{"formula": "GaAs (gallium arsenide)", "case": "vacancy–Be complex (V_As–Be_Ga), charge +2", "xc": "r2SCAN", "remark": "such values missed their lab check; one k-point can split like atoms by about 0.3 eV", "initial-state As 3d binding-energy shift from the perfect crystal (mean over 3 atoms 2.8 Å from the defect's centre) [eV]": 0.17, "initial-state As 3d binding-energy shift from the perfect crystal (mean over 2 atoms 4.3 Å from the defect's centre) [eV]": 0.57, "initial-state As 3d binding-energy shift from the perfect crystal (mean over 3 atoms 5.4 Å from the defect's centre) [eV]": 0.61}
{"formula": "zinc-blende boron arsenide", "case": "Bi-for-B substitution (Bi_B), charge +2", "xc": "r2SCAN", "remark": "such values missed their lab check; one k-point can split like atoms by about 0.3 eV", "initial-state As 3d binding-energy shift from the perfect crystal (mean over 4 atoms 2.5 Å from the defect's centre) [eV]": 1.35}
{"formula": "AlAs (aluminum arsenide)", "case": "Te-for-As substitution (Te_As), charge +1", "xc": "r2SCAN", "remark": "such values missed their lab check; one k-point can split like atoms by about 0.3 eV", "initial-state As 3d binding-energy shift from the perfect crystal (mean over 12 atoms 4.1 Å from the defect's centre) [eV]": 0.35}
{"formula": "CuAu-type InGaAs2", "case": "Si–Be complex (Si_In–Be_Ga), In and Ga in alternate (001) planes (the real alloy is mostly random), charge 0", "xc": "r2SCAN", "remark": "such values missed their lab check; one k-point can split like atoms by about 0.3 eV", "initial-state As 3d binding-energy shift from the perfect crystal (one atom 4.3 Å from the defect's centre) [eV]": 0.44}